Task: estimate the r2SCAN result for Zr3Pd3PtAs4 (Cm, no. 8).
Answer: heat of formation -0.85 eV per atom

Task: estimate the PET-OMat-S (machine-learned potential) result for TiVWFeCo8 (Cm, no. 8).
Answer: heat of formation -0.16 eV per atom